First-principles data

clean (0001) surface of hexagonal La2O3, F atom (bonded to 3 La of the surface) of reacted SF6 (split into F4S (on La) and 2 × F (on La)), coverage = 0.83/nm2 by PBEsol ΔSCF on r2SCAN+rVV10 geometries (remark: not checked against measurements; other products may be lower; a little less sure, as it converged slowly) => core-level F 1s binding-energy shift (relative to F bonded to S in gaseous SF6) -6.60 eV